DFT results

[r2SCAN meta-GGA] K4BN2Cl (space group P2_1/m, No. 11): density = 1.98 g/cm³, energy above competing phases = 54 meV/atom, cohesive energy = 3.49 eV/atom